{"compound": "tetragonal PbSn2P2", "space_group": "P-4m2, #115", "method": "LDA", "remark": "doubtful", "electronic DOS in a window of about ±0.2 eV centered on the Fermi energy [states/eV per atom]": 0.497}